Computed values

formula; space group; method; theoretical band gap [eV]
cubic Ru₂HfIn; Fm3̄m; r²SCAN; 0.00